Compound, Case, Method, Remark, ΔΦBn at the top interface vs. the unmodified interface [eV]
short-circuited Mo(110)/Hf₀.₅Zr₀.₅O₂(001)/Mo(110) capacitor with a polar Pca2_1 film, "8 cation layers thick, ordered cation sublattice, bcc Mo matched to the film's in-plane cell, single-domain model with abrupt interfaces, polarization taken relative to cubic fluorite, Nb-substituted first electrode plane at the top interface, polarization pointing away from that interface", LDA on r2SCAN+rVV10 geometries, not checked against measurements, -0.47